DFT results

## cubic TaFe$_{4}$Cu (F-43m)
r2SCAN results
mean atomic volume: 13 Å3/atom

## SrCaSn (F-43m)
r2SCAN results
n-type DOS effective mass: 1.1 m0
effective density of states in the conduction band at 300 K: 2.8e+19 cm⁻³
ΔE to next CB: 1.05 eV
m$_{h}$*: 2.1 m0
density-of-states mass m$_{d}$* for holes: 15 m0
valence-band effective DOS at 300 K: 1.5e+21 cm⁻³

## triclinic C$_{10}$H$_{10}$N$_{2}$O$_{8}$S$_{2}$Zn (P-1)
r²SCAN+rVV10 results
bulk elastic modulus: 22 GPa

## tetragonal CaCm$_{2}$S$_{4}$ (I-42d)
r2SCAN results
mean atomic volume: 22 Å3/atom